First-principles data

Within harmonic transition-state theory on r2SCAN+rVV10//rev-vdW-DF2, CH3CH2I* → CH2CH2I* + H* on Ru(0001) precovered with 9.8 CO/nm² (simulation cell of 1.02 nm² in the surface plane) (remark: the same calculation in rev-vdW-DF2 missed its lab check on clean surfaces' barriers; only an estimate, as no saddle converged; further bonds break past the saddle) is found to have a log10 of the forward rate coefficient in s⁻¹ at 200 °C of 1.2, a log10 of the forward rate coefficient in s⁻¹ at 300 °C of 3.1 and a log10 of the forward rate coefficient in s⁻¹ at 400 °C of 4.4. Within r2SCAN ΔSCF on r2SCAN+rVV10 geometries, an F atom (in HF, which has no bond to the surface; bonded to H; accepting an H bond from O, donating an H bond to O) of reacted atomic F (turned into HF (with H from the slab, with no bond to the surface)) on hydroxylated α-Al2O3(0001), with 15.3 bridging OH per nm² (coverage 0.73 per nm²) (remark: its lab check passed, but had no case like this; other products may be lower) is found to have a F 1s core-level binding energy (CLBE, from the surface's pre-adsorption vacuum level, aligned to one measured peak) of 689.69 eV.